Calculated properties

the bond-breaking step CH$_{2}$CHCHCH$_{2}$* → CH$_{2}$CHCCH$_{2}$* + H* on oxygen-precovered rhodium (211), 5.6 O nm⁻² (lateral cell area: 1.07 nm²) was studied in rev-vdW-DF2 (remark: the layer rearranges into a higher form than its reference, and a lower one may exist; the search may have missed a lower arrangement of the layer), where its C-H bond length in the transition state (breaking bond) equals 1.57 Å, its ν$_{imag}$ of the transition state (magnitude, slab frozen) equals 853 cm-1, its Bader charge on the adsorbate in the transition state (net) equals -0.19 e and its zero-point energy correction to the forward activation energy equals -0.22 eV.
the surface reaction cyclo[CCHCHCHCHCH](ads) → cyclo[CCCHCHCHCH](ads) + H(ads) on Ti$_{5}$Si$_{3}$(0001) with mixed Si/Ti termination was studied in rev-vdW-DF2 (remark: the program warned about an electronic state), where its C-H bond length in the transition state (breaking bond) equals 1.47 Å, its ν$_{imag}$ of the transition state (magnitude, slab frozen) equals 942 cm-1 and its zero-point energy correction to the forward activation energy equals -0.15 eV.
Within rev-vdW-DF2, cleavage of hydrogen from surface-bound HCO, with CO and H both staying adsorbed, on Mo$_{5}$Si$_{3}$(110) terminated by silicon is found to have a C-H bond length in the transition state (breaking bond) of 1.20 Å, a ν$_{imag}$ of the transition state (magnitude, slab frozen) of 304 cm-1, a Bader charge on the adsorbate in the transition state (net) of -0.70 e and a zero-point energy correction to the forward activation energy of -0.08 eV.
Ir(Me-amd)(CO)$_{2}$(ads) → Ir(CH$_{3}$NC(CH$_{3}$)NCH$_{2}$)(CO)$_{2}$(ads) + H(ads) on the Ir(111) surface precovered with 23.6 B atoms per nm² (1.61 nm² cell, Me-amd: N,N'-dimethylacetamidinate) was studied in rev-vdW-DF2 (remark: the surface itself rearranges; the layer rearranges into a higher form than its reference, and a lower one may exist; the search may have missed a lower arrangement of the layer; the barrier may be too low, as DFT didn't follow the whole path), where its C-H bond length in the transition state (breaking bond) equals 1.77 Å, its ν$_{imag}$ of the transition state (magnitude, slab frozen) equals 135 cm-1, its Bader charge on the adsorbate in the transition state (net) equals -1.16 e and its zero-point energy correction to the forward activation energy equals -0.11 eV.